DFT results

compound	symmetry	case	method	remark	result
diffusion of the interstitial O along the Σ5 (310)[001] symmetric tilt grain boundary in CsCl-type RuAl	-	-	r2SCAN meta-GGA	not checked against measurements	point-defect segregation energy from bulk RuAl (negative if exothermic) -1.69 eV
a-InGaZnO₄ obtained at a quenching rate of 270 K ps⁻¹	-	O atom (bonded to 1 In, 1 Ga and 1 Zn; 3.04 Å from the defect) at an O vacancy (charge 0; the missing O was bonded to 1 In, 1 Ga and 2 Zn; nearest metals Ga at 1.5 Å, Zn at 1.8 Å, In at 2.3 Å, Zn at 2.6 Å and Ga at 3.4 Å)	LAK on r2SCAN geometries	such values missed their lab check; a learned potential made the glass; the structure isn't a minimum in HSE06; includes a lasting rearrangement of the glass	¹⁷O C_Q 4.17 MHz
Ru(0001) with an adatom	-	reaction RuCl2(CO)* + CO(g) → RuCl2(CO)2* at the added Ru atom (originally bonded to 3 Ru), 1.57 nm² cell	RPBE//r2SCAN+rVV10	not checked against measurements; a state may be metastable; its electronic state is in doubt	reaction energy of the ligand's uptake -1.72 eV
CHCOH adsorbed on Cu(111)	-	-	optB88-vdW//rev-vdW-DF2	the same calculation in rev-vdW-DF2 missed its lab check on binding energies	G_ads (harmonic), 10 Pa, 200 °C -0.50 eV; G_ads (harmonic), 10 Pa, 300 °C -0.23 eV; G_ads (harmonic), 10 Pa, 400 °C 0.04 eV
MnP-type nickel monosilicide	No. 62	substitutional Al impurity at the Si site (AlSi)	GGA-PBEsol	not checked against measurements	hydrostatic strain-induced shift in formation energy at ΔV/V = -1.5% 28 meV; hydrostatic strain-induced shift in formation energy at ΔV/V = +1.5% -28 meV; formation energy shift under -2% in-plane biaxial strain on (001) 30 meV; formation energy shift under +2% in-plane biaxial strain on (001) -64 meV; ΔE_f at -1% strain under uniaxial stress along [100] 4 meV; ΔE_f at +1% strain under uniaxial stress along [100] -7 meV
LaRhAs	No. 109	r2SCAN-relaxed structure	PBEsol + Boltzmann transport with a constant mean free path	not checked against measurements	transverse orbital magnetoresistance Δρ/ρ at Bλ = 100 T nm (averaged over three axes) 1.5 %; transverse orbital magnetoresistance Δρ/ρ at Bλ = 1000 T nm (averaged over three axes) 44 %; orbital Δρ_∥/ρ_0 averaged over three axes at Bℓ = 100 T·nm 0.42 %; orbital Δρ_∥/ρ_0 averaged over three axes at Bℓ = 1000 T·nm 11 %
quartz (silicon(IV) oxide)	No. 154	complex formed by a missing O atom and a substitutional Mg impurity at the Si site (VO–MgSi), charge 0, atom: O with 3 Si at 1.77 to 1.82 Å, 1.8 Å from the defect	r2SCAN ΔSCF	such values missed their lab check; an unsure alignment	E_B(O 1s) − E_B(O 1s, perfect crystal) 2.48 eV; O 1s BE shift due to initial-state effects, relative to the perfect lattice 2.89 eV
polar orthorhombic (Pca21) HfO2 with Gd on 6.25% of the cation sites, Sc on 6.25% of the cation sites and compensating vacancies on 3.12% of the O sites	-	stress-free, one quasi-random Hf28Gd2Sc2O62 cell, single domain, axis 1 the long one and 3 along the polarization as counted from fluorite	r2SCAN meta-GGA	not checked against measurements	piezoelectric strain coefficient d33 -1.4 pm/V; piezoelectric strain coefficient d31 -2.2 pm/V; piezoelectric strain coefficient d32 -2.1 pm/V; piezoelectric strain coefficient d15 -1.7 pm/V; piezoelectric strain coefficient d24 6.9 pm/V; thin-film piezoelectric coefficient d33,f along c, substrate-clamped -2.68 pm/V
Si(100)-2×1 saturated with coadsorbed NH₂ and H (one pair per dimer, all NH₂ on one side of the row)	-	reaction N-H* + AlMe3 → N-AlMe2* + CH4 (first ligand exchange), 1.18 nm² supercell	transition-state theory on HSE06-D3(BJ)//r2SCAN+rVV10 with a ωB97M-V cluster correction	r2SCAN+rVV10 missed its lab check on barriers	log10 of the number of barrier crossings per second per free site from the gas at 1 Torr and 300 °C 0.3; log10 of the number of barrier crossings per second per free site from the gas at 1 Torr and 400 °C 0.1; log10(k_f/s⁻¹) at 100 °C starting from the adsorbed pre-reaction complex -3.1; log10(k_f/s⁻¹) at 200 °C starting from the adsorbed pre-reaction complex 0.3; log10(k_f/s⁻¹) at 300 °C starting from the adsorbed pre-reaction complex 2.5; log10(k_f/s⁻¹) at 400 °C starting from the adsorbed pre-reaction complex 4.0
the bcc W(110) / C49 ZrSi2(001) junction	-	listed from the bottom up, matched at 12:3 surface cells, strained by up to 2.2%, each crystal's close-packed rows turned from the last one's by 17°	RPBE	the same calculation in r2SCAN missed its lab check; an idealized interface	work of adhesion between lower tungsten and upper ZrSi₂ 3.16 J m-2
the gas-phase dissociative electron attachment e⁻ + AsMe2(NHMe) → AsMe(NHMe) + CH3⁻	-	-	r2SCAN-D4//ωB97X-D3(BJ)	not checked against measurements	thermodynamic energy threshold E_thr at 0 K 2.48 eV
a-SiCN:H with 39 at.% H (modeled as Si₃₆N₂₂C₂₈H₅₄)	-	reaction Si-C + H2S → Si-SH + H-C of one molecule with one Si-C bond, averaged over 3 representative bonds	r2SCAN+rVV10	barely checked against measurements; the glass is a bond-switching model; probably about 0.2 eV too low, to judge by coupled cluster on molecules; many such bonds gave no path	ΔE‡ (relative to the separated gas molecule and glass) 2.61 eV; activation energy relative to the molecule's lowest-energy state next to the bond 2.15 eV
gaseous SiMe(NCO)⁺	-	doublet, cation of: (isocyanato)(methyl)silicon	ωB97X-D3(BJ)	-	Si–C distance (center to ligand) 1.850 angstrom; Si–N separation 1.638 angstrom; angle subtended at Si by C and N 116 degrees
gas-phase reaction Rh(iPr-amd)(cod) → Rh(cod) + iPr-amd	-	cod: 1,5-cyclooctadiene, iPr-amd: N,N'-diisopropylacetamidinato	ωB97M(2)//PBE0-D3(BJ)	not checked against measurements	enthalpy of bond dissociation at 298 K 410.8 kJ mol⁻¹
a free-standing (001) film of 6 cation layers cut from antipolar orthorhombic (Pbca) HfO2	-	indexed on a 10.0 × 5.2 × 5.0 Å cell, at +3% biaxial strain, bare	r2SCAN+rVV10	not checked against measurements	interlayer spacing between cation layers 1 and 2 (numbered from the surface, averaged over both faces) 2.555 angstrom; interlayer spacing between cation layers 2 and 3 (numbered from the surface, averaged over both faces) 2.495 angstrom; interlayer spacing between cation layers 3 and 4 (numbered from the surface, averaged over both faces) 2.480 angstrom
cleavage of surface-bound acetylacetonate into adsorbed CH₃C(O)CHC(CH₂)O and one hydrogen adatom on the (321) face of Mo	-	acac: acetylacetonate	rev-vdW-DF2	this method missed its lab check	forward activation barrier from the adsorbed reactant 0.38 eV
gas-phase dissociative ionization e⁻ + Al(iPr) → Al⁺ + iPr + 2 e⁻	-	-	PBE0-D3(BJ)//ωB97X-D3(BJ)	not checked against measurements	thermodynamic energy threshold E_thr at 0 K 8.50 eV
amorphous In-Ga-Zn-O (In:Ga:Zn = 2:1:2)	-	O atom (of a hydroxyl; neighbours Zn at 2.11 Å (which has 4 O), In at 2.28 Å (5 O), In at 2.48 Å (5 O); H at 0.982 Å; 0.98 Å from the defect) at interstitial H (charge +1; as a hydroxyl; nearest metals In at 2.5 Å, Zn at 2.7 Å, In at 2.8 Å, Ga at 2.9 Å and In at 3.1 Å), 1 eV broadening applied, energy calibrant: measured ZnO peak	r2SCAN with half a core hole	such values missed their lab check; a learned potential made the glass	energy position of peak 5 of 5 in the O K-edge X-ray absorption near-edge structure 546.6 eV
an interstitial O2 molecule in amorphous In-Ga oxide (In:Ga = 2:1)	-	at a site beside a void where it rests at charge 0 as a triplet O2 molecule, with O bonded to no metal, and O bonded to In at 2.62 Å, Fermi level at the conduction band minimum, against O2 gas	HSE06 (relaxed in HSE06)	a learned potential made the glass; not checked against measurements, and a related check on crystals missed; without dispersion; one site in one model; the glass itself moved as HSE06 relaxed it	defect formation energy, q = 0 2.13 eV; defect formation energy, q = -1 1.36 eV; defect formation energy, q = -2 0.55 eV
amorphous In-Ga-Zn-O (In:Ga:Zn = 4:2:3)	-	O atom (bonded to 2 In and 1 Ga; 3.37 Å from the defect) at an O vacancy (charge +2; the missing O was bonded to 2 In, 1 Ga and 1 Zn; nearest metals Ga at 2.0 Å, In at 2.1 Å, In at 2.5 Å, Zn at 2.6 Å and Zn at 3.2 Å)	HSE06 on r2SCAN geometries	such values missed their lab check; a learned potential made the glass	¹⁷O C_Q 3.94 MHz
BaPdSi	P213	r2SCAN structure	GGA-PBEsol	-	ρλ at constant λ 47.3 ×10⁻¹⁶ Ω m²
pseudomorphic Pt on clean MgO(100)	-	-	r2SCAN+rVV10	this method missed its lab check on wetting	per-atom energy of deposited monolayer 1 relative to the unstrained bulk metal (negative if the film wets the substrate) 2.09 eV; formation energy per atom of monolayer 2 relative to the unstrained bulk metal 0.14 eV; formation energy per atom of monolayer 3 relative to the unstrained bulk metal 0.03 eV; first-monolayer wetting energy per unit area relative to the bulk metal (negative = wetting) 3.80 J m-2; average energy per atom to desorb the whole first monolayer as free atoms 4.02 eV
Hf₀.₅Zr₀.₅O₂ (polar orthorhombic Pca2₁) doped with Al on 12.5% of the cation sublattice and charge-balanced by vacancies on 3.12% of O sites	-	(111) film, 0% epitaxial strain, one Hf₁₄Zr₁₄Al₄O₆₂ SQS supercell	r2SCAN+rVV10	the polar phase is strongly distorted; a more distorted form of the stress-free polar phase is lower	V per cation 32.84 Å³; mean polar displacement of the anions from their fluorite sites 0.193 angstrom; mean in-plane stress (tensile positive) -0.3 GPa
dissociation of AlH₂(hfac)* into AlH₂* and hfac* on Rh(111)	-	hfac: hexafluoroacetylacetonate	RPBE//rev-vdW-DF2	only an estimate, as no saddle converged	forward activation barrier from the adsorbed reactant 1.14 eV; transition-state energy relative to the gas-phase reactant 0.36 eV